When the trigonal AgScSe2(10-14)/orthorhombic SrNb6O16(010) heterointerface is calculated with r2SCAN+rVV10 with HSE06 band edges, the ΔE_v (AgScSe2 relative to SrNb6O16) is 2.94 eV and the ΔE_c (AgScSe2 relative to SrNb6O16) is 1.15 eV.
We ran DFT (r2SCAN) on Pr2BiO2(103) surface (I4/mmm) and found that its workfunction is 3.55 eV.
We ran r2SCAN+rVV10 with HSE06 band edges on the orthorhombic Zn2SnO4(100) [spinel (110)]/cubic Ar(110) heterointerface and found that its ΔE_v (Zn2SnO4 relative to Ar) is 4.11 eV and its ΔE_c (Zn2SnO4 relative to Ar) is -3.49 eV.
We ran r2SCAN+rVV10 on P-6m2 WC(10-10) on Pm-3m Ca3PN(110) and found that its minimum interfacial distance is 2.60 angstrom and its interfacial dipole is 3.32 eV.
We ran r2SCAN+rVV10 on P63/mmc Cd(10-10) on F-43m ZnSe(110) and found that its minimum interfacial distance is 2.68 angstrom and its interfacial dipole is -0.552 eV.
When R-3m Bi2Se3(0001) on Pnnm InS(010), fit 2 is calculated with r2SCAN+rVV10 with HSE06 band edges, the ΔE_v (Bi2Se3 relative to InS) is 0.963 eV and the ΔE_c (Bi2Se3 relative to InS) is -0.703 eV.
We ran r2SCAN+rVV10 with HSE06 band edges on cubic AlP(110) covered by orthorhombic Co2Si(100) (remark: this method failed a lab check: a barrier's change between two metals on one substrate) and found that its n-type Schottky barrier is 0.902 eV and its p-type Schottky barrier is 1.36 eV.
When orthorhombic Ta3N5(110) covered by hexagonal Re(10-11) is calculated with r2SCAN+rVV10 with HSE06 band edges (remark: this method failed a lab check: a barrier's change between two metals on one substrate), the n-type Schottky barrier is 0.188 eV and the p-type Schottky barrier is 2.05 eV.
We ran r2SCAN+rVV10 with HSE06 band edges on P63/mmc Ta2AlC(0001) on P63/mmc MoSe2(0001) (remark: this method failed a lab check: a barrier's change between two metals on one substrate) and found that its n-type Schottky barrier is 0.613 eV and its p-type Schottky barrier is 0.789 eV.
When a bilayer with ScOBr on top of CdI2 is calculated with r2SCAN+rVV10, the binding energy E_b is 8.85 meV Å⁻², the interlayer separation is 3.67 angstrom and the interfacial dipole is -0.00273 eV.
When Sc6Sn2O (P-3m1) is calculated with DFT (r2SCAN), the ρ is 4.84 g/cc, the energy relative to competing phases is 6 meV per atom, the cohesive energy (E_coh) is 4.89 eV/atom and the N(E_F) is 0.56 per eV per atom.
When the rhombohedral InSe(0001)/orthorhombic MgB7(011) heterointerface, fit 2 is calculated with r2SCAN+rVV10 with HSE06 band edges, the ΔE_v (InSe relative to MgB7) is 0.123 eV and the ΔE_c (InSe relative to MgB7) is -0.906 eV.
We ran r2SCAN+rVV10 on a film of orthorhombic ScSi(001) on monoclinic HfO2(111), fit 2 (remark: this method failed a lab check: work of separation) and found that its work of separation (WoS) is 1.12 J/m2.
We ran r2SCAN+rVV10 on a film of tetragonal ZnF2(110) on cubic Si(110) and found that its work of separation (WoS) is 1.43 J/m2, its minimum interfacial distance is 1.71 angstrom and its interfacial dipole is 0.434 eV.
We ran r2SCAN with HSE06 band edges on the Tb/AlSb(001) metal-semiconductor junction (remark: this method failed a lab check: a barrier's change between two contacts on one III–V crystal; this method failed a lab check: a barrier's change between two nitrides or other such compounds on Si or Ge; 4f levels left out) and found that its n-type Schottky barrier is 0.528 eV and its p-type Schottky barrier is 1.04 eV.
When Im-3m Ta(110) on Pnma LaRhO3(100), fit 2 is calculated with r2SCAN+rVV10, the minimum interfacial distance is 2.03 angstrom and the interfacial dipole is 0.477 eV.
We ran r2SCAN+rVV10 with HSE06 band edges on the rock-salt CdO(100)/hexagonal ZnO(10-10) heterointerface and found that its ΔE_v (CdO relative to ZnO) is -0.0243 eV and its ΔE_c (CdO relative to ZnO) is -1.67 eV.
When a film of tetragonal Ni2B(101) on orthorhombic NiSi(011), fit 2 is calculated with r2SCAN+rVV10, the work of separation (WoS) is 3.96 J/m2, the minimum interfacial distance is 2.09 angstrom and the contact potential difference is 0.196 eV.
When the junction between Hg0.4375Cd0.1875Mg0.375Te and Hg0.5Zn0.0625Cd0.4375Te, (110) orientation, at the in-plane lattice constant of CdTe is calculated with HSE06+SOC, the ΔE_c (Hg0.5Zn0.0625Cd0.4375Te relative to Hg0.4375Cd0.1875Mg0.375Te) is -0.373 eV, the ΔE_v (Hg0.4375Cd0.1875Mg0.375Te relative to Hg0.5Zn0.0625Cd0.4375Te) is -0.243 eV, the computed E_g(Hg0.4375Cd0.1875Mg0.375Te) is 1.04 eV and the computed E_g(Hg0.5Zn0.0625Cd0.4375Te) is 0.425 eV.
When WFeB(101) surface (Pnma) is calculated with DFT (r2SCAN), the workfunction is 4.53 eV.
When the junction between β-In0.25Ga1.75O3 and β-Al1.25Ga0.75O3, (010) orientation, at the in-plane lattice constant of β-Ga2O3 is calculated with a dielectric-dependent hybrid+SOC (remark: this method failed a lab check: barrier for holes), the ΔE_v (β-In0.25Ga1.75O3 relative to β-Al1.25Ga0.75O3) is 0.0318 eV.
We ran r2SCAN+rVV10 with HSE06 band edges on the monoclinic SrBi2O4(100)/rhombohedral PrAlO3(10-14) heterointerface, fit 2 (remark: 4f levels left out) and found that its ΔE_v (SrBi2O4 relative to PrAlO3) is 1.71 eV and its ΔE_c (SrBi2O4 relative to PrAlO3) is -0.205 eV.
When ZnSe0.6875Te0.3125/Hg0.0625Mg0.9375S on ZnSe(001) is calculated with HSE06+SOC, the ΔE_c (Hg0.0625Mg0.9375S relative to ZnSe0.6875Te0.3125) is 0.0444 eV, the ΔE_v (ZnSe0.6875Te0.3125 relative to Hg0.0625Mg0.9375S) is 1.93 eV, the computed E_g(ZnSe0.6875Te0.3125) is 1.83 eV and the computed E_g(Hg0.0625Mg0.9375S) is 3.81 eV.
When Fm-3m Pd(100) on F-43m SiC(100) is calculated with r2SCAN+rVV10, the minimum interfacial distance is 1.94 angstrom and the interfacial dipole is -1.42 eV.